Computed values

AM05 predicts that Th3P4-type La3Te4 has an electronic DOS in a window of about ±0.4 eV centered on the Fermi energy of 0.774 states/eV per atom.
PBEsol+SOC predicts that LaUW2B8 (space group Amm2, #38) has an electronic DOS in a window of about ±0.4 eV centered on the Fermi energy of 0.517 states/eV per atom, a largest atomic spin magnetic moment of 0.313 Bohr magnetons, a highest atom-resolved orbital moment m_L in absolute value of 0.520 Bohr magnetons and an energy of mixing ΔE_mix (reference states: UWB4 and LaWB4, both in space group Cmmm) of 18.43 meV per atom.
GAM gives HgZnCd3STe4 (space group P1) an energy of mixing ΔE_mix (reference states: HgZn4STe4 and HgCd4STe4, both in space group I-4) of 1.139 meV per atom.
MACE-MPA-0 (machine-learned potential) predicts that As substituting for O (site 2 of 2) in Ag4TeO4S (space group P213) (1 in 16) has a substitutional energy of 3.36 eV.
HSE03 gives the (010) surface of Ni5Si (space group Pmmn, #59) (film 10.9 angstroms in thickness) (remark: doubtful: the cells may be in different spin or electronic states, so their differences needn't come from the stated change) a total magnetic moment per atom of 0.53 μB per atom.
PBEsol predicts that La4AgAl (space group P4/mmm, #123) has a C33 of 39.23 GPa, a C44 of 24.32 GPa, a Hill-averaged Poisson ratio of 0.295, an isotropic aggregate V_P of 2.970 km s⁻¹, a transverse wave speed c_T in a polycrystalline solid of 1.602 km s⁻¹ and an elastic Debye temperature θ_D of 174.6 K.
TASK predicts that CdHg2STe2 (space group Cmc21) has a reciprocal of the direction-averaged inverse hole effective mass of 0.155 mₑ.
PBEsol+DMFT predicts that V4GaGe (space group P4/mmm, #123) has a largest local d moment surviving at long times in the paramagnet of 0.228 Bohr magnetons, a highest instantaneous on-site magnetic moment of the d electrons of 1.896 Bohr magnetons and a quasiparticle mass enhancement of 1.303.
PBEsol gives the neutral point defect V_Ge (site 1 of 2) in RbKZnGe (space group Amm2, #38) (calculated in a cell of 32 atoms) (remark: doubtful: the moment doesn't fit the electron count, so bands are partly filled on this k-mesh) a total magnetization of the cell of 0.750 Bohr magnetons and a largest atomic spin magnetic moment of 0.030 Bohr magnetons.
PBEsol predicts that the (001) surface of MgIn2 (space group C2/c, #15) (film 20.6 angstroms in thickness) has an E_vac − E_F of 3.90 eV.
PBEsol predicts that CuCoSi (space group P-62m) has a ΔE_f of -0.34 eV per atom.
PET-MAD-S 1.6+D3(BJ) (machine-learned potential) predicts that Y6C3BrCl5 (space group Cm, #8) has a volume per atom of 22.2 Å^3/atom.
HISS gives the (100) surface of Sr2GdO4 (space group Pbam, #55) (film 15.3 angstroms in thickness) a total magnetic moment per atom of 0.86 μB per atom.
sX-LDA predicts that the (010) surface of Si3Ge2Sn (space group Cm, #8) (hydrogen-terminated film, 6.0 Å thick) has a calculated band gap of 1.64 eV.
MS-PBEl gives the (110) surface of BaYPt2 (space group P4/mmm, #123) (film 7.5 angstroms in thickness) (remark: doubtful: it includes the strain energy of another functional's geometry) a surface formation energy of 0.72 J/m^2.
LDA (VWN) predicts that a 2D sheet of titanium(IV) telluride (space group P63mc, #186) (1 layer thick) has an electronic DOS in a window of about ±0.2 eV centered on the Fermi energy of 0.502 states/eV per atom.
HISS gives the neutral point defect V_O (site 2 of 4) in InCu3Ga4O8 (space group Pmm2, #25) (calculated in a cell of 32 atoms) (remark: doubtful) a total magnetization of the cell of 0.500 Bohr magnetons and a largest atomic spin magnetic moment of 0.039 Bohr magnetons.
PBEsol predicts that the (010) surface of LaNb2O6 (space group C2/m, #12) (film 8.1 angstroms in thickness) has a CBM depth below vacuum of 3.23 eV.
SevenNet-l3i5 (machine-learned potential) predicts that dialuminum tritelluride (space group R-3, #148) has a B_0 of 35 GPa.
HSE06 predicts that the (110) surface of PtGe2 (space group Pnnm) (12.7 Å film) has a calculated band gap of 0.00 eV. Experiment gives bulk PtGe2 (Pnnm) a band gap of 0 eV (metallic, no gap).
r2SCAN+SOC predicts that the (110) surface of Ta5RhPt4 (space group P4/mmm, #123) (film 7.9 angstroms in thickness) has an electronic DOS in a window of about ±0.2 eV centered on the Fermi energy of 1.040 states/eV per atom.
PBEsol gives RbKSrCr2O8 (space group R3m, #160) a ΔE_f of -2.24 eV per atom.
MACE-MPA-0 (machine-learned potential) predicts that the neutral point defect V_Ba (site 1 of 2) in LiBa3Nb2O9 (space group P-3m1, #164) (45-atom supercell, elemental reference states) has a formation energy E_f of 9.60 eV.
r2SCAN gives the (0001) surface of CoNi2 (space group P-3m1, #164) (film 12.0 angstroms in thickness) an electronic DOS in a window of about ±0.2 eV centered on the Fermi energy of 0.961 states/eV per atom, a spin polarization near the Fermi level of -69.99 % and a largest atomic spin magnetic moment of 1.933 Bohr magnetons.
HISS predicts that the (100) surface of SrGeOSe2 (space group P212121) (4.6 Å film) has an E_vac − E_VBM of 6.50 eV.
MACE-MPA-0 (machine-learned potential) gives Pt substituting for Ca in CaGeO3 perovskite (space group Pnma) (1 in 8) a substitutional energy of 8.49 eV.
r2SCAN predicts that the (11-20) surface of TiCoAl2 (space group R-3m, #166) (film 4.1 angstroms in thickness) has an electronic DOS in a window of about ±0.2 eV centered on the Fermi energy of 0.758 states/eV per atom, a spin polarization near the Fermi level of -13.58 % and a largest atomic spin magnetic moment of 1.723 Bohr magnetons.
SevenNet-l3i5 (machine-learned potential) predicts that Nb5W4 (space group I4/mmm, #139) has a C44 of 44.58 GPa, a Hill-averaged Poisson ratio of 0.400, an isotropic aggregate V_P of 4.580 km s⁻¹, a transverse wave speed c_T in a polycrystalline solid of 1.868 km s⁻¹ and an elastic Debye temperature θ_D of 243.5 K.
HSE06 predicts that the point defect Nb_Mo in Ti2WMoTe8 (space group Pmm2, #25) (1 out of 4) has an electronic DOS in a window of about ±0.4 eV centered on the Fermi energy of 0.411 states/eV per atom.
vdW-DF predicts that the point defect Cd_In (next to 3 P and 1 Sb) in In2Al4P3Sb3 (space group P3m1, #156) (1 out of 8) (remark: doubtful) has a total magnetization of the cell of 0.000 Bohr magnetons and a largest atomic spin magnetic moment of 0.000 Bohr magnetons.
HSE06 predicts that the (100) surface of CaHOF (space group Pmn21, #31) (film 10.6 angstroms in thickness) has a CBM depth below vacuum of 1.17 eV.
CHGNet 0.3.0+D3(BJ) (machine-learned potential) gives LaNiO6I (space group P312) a min. optical phonon freq. at Γ (imag. as negative) of 85.62 cm⁻¹.